Computed values

Calculations on the gas-phase ligand-exchange reaction TiF4 + Ga(CH3)3 → Ti(CH3)F3 + Ga(CH3)2F with ωB97M-V//ωB97X-D3(BJ) (remark: not checked against measurements; DFT didn't confirm the whole path) yield an enthalpy change at 298 K from the separated reactants to the singlet activated complex of step 1 of 2 of -0.4 kJ/mol.
With PW6B95-D3(BJ)//ωB97X-D3(BJ), we obtain for the gas-phase ligand exchange Mo(allyl)Cp(CO)2 + AlH(CH3)2 = MoHCp(CO)2 + Al(CH2CHCH2)(CH3)2 (remark: not checked against measurements) an enthalpy change at 298 K from the separated reactants to the singlet activated complex of step 2 of 2 of 60.1 kJ/mol.
With PBE0-D3(BJ)//ωB97X-D3(BJ), we obtain for the gas-phase silylation Pt(CH3)2(COD) + SiH2Cl2 → Pt(SiHCl2)(CH3)(COD) + CH4 (cod: 1,5-cyclooctadiene) (remark: not checked against measurements) an enthalpy change at 298 K from the separated reactants to the singlet activated complex of step 1 of 2 of 37.2 kJ/mol.
With PBE0-D3(BJ)//ωB97X-D3(BJ), we obtain for the oxidative addition reaction RuCl4 + N2H4 → Ru(NH2)2Cl4 in the gas phase (remark: the same calculation in ωB97M-V missed its lab check on activation energies; a ground state's spin is unsure; spin-contaminated) an enthalpy change from the isolated reactants to the transition state of step 2 of 2 on the S = 1 surface at 298 K of 30.4 kJ/mol.
Calculations on the gas-phase ligand-exchange reaction PtHCl(CO)2 + SiH4 → PtH2(CO)2 + SiH3Cl with PBE0-D3(BJ)//ωB97X-D3(BJ) (remark: not checked against measurements) yield an enthalpy change at 298 K from the separated reactants to the singlet activated complex of step 2 of 2 of 74.4 kJ/mol.
Calculations on the gas-phase protolysis Pt(CH3)3Cp + HI → Pt(CH3)2CpI + CH4 with PBE0-D3(BJ)//ωB97X-D3(BJ) (remark: the same calculation in ωB97M-V missed its lab check on activation energies) yield an enthalpy change at 298 K from the separated reactants to the singlet activated complex of step 2 of 2 of 77.9 kJ/mol.
With ωB97M-V//ωB97X-D3(BJ), we obtain for the gas-phase ligand exchange Mo(CH2CHCH2)4 + AlH3 → MoH(CH2CHCH2)3 + AlH2(CH2CHCH2) (remark: not checked against measurements; a lower saddle may exist; one step's saddle wasn't found in DFT) an enthalpy change at 298 K from the separated reactants to the singlet activated complex of step 1 of 2 of 23.6 kJ/mol.
With PBE0-D3(BJ)//ωB97X-D3(BJ), we obtain for the gas-phase ligand exchange Ru(CH3)Cp(CO)2 + Al(CH3)3 → Ru(CH3)2(CO)2 + Al(CH3)2Cp (remark: not checked against measurements) an enthalpy change at 298 K from the separated reactants to the singlet activated complex of step 1 of 2 of 100.4 kJ/mol.
With r2SCAN-D4//ωB97X-D3(BJ), we obtain for the gas-phase oxygen transfer Rh(EtCp) + N2O → RhO(EtCp) + N2 (remark: the same calculation in ωB97M-V missed its lab check on activation energies; spin-contaminated; part of the path wasn't followed, so the barrier may be higher; a far lower saddle may exist) a Δ‡H at 298 K referenced to the separated reactants (singlet reaction path) of -33.6 kJ/mol.
With PBE0-D3(BJ)//ωB97X-D3(BJ), we obtain for the gas-phase ligand-exchange reaction TiI4 + Ga(CH3)3 → Ti(CH3)I3 + Ga(CH3)2I (remark: not checked against measurements) an enthalpy change at 298 K from the separated reactants to the singlet activated complex of step 2 of 2 of 10.4 kJ/mol.
With PW6B95-D3(BJ)//ωB97X-D3(BJ) (ωB97X-V for some structures), we obtain for the gas-phase oxygen transfer Ru(cymene) + N2O → RuO(cymene) + N2 (cymene: p-cymene) (remark: the same calculation in ωB97M-V missed its lab check on activation energies; a far lower saddle may exist) an enthalpy change from the isolated reactants to the transition state of step 2 of 2 on the S = 1 surface at 298 K of -76.8 kJ/mol.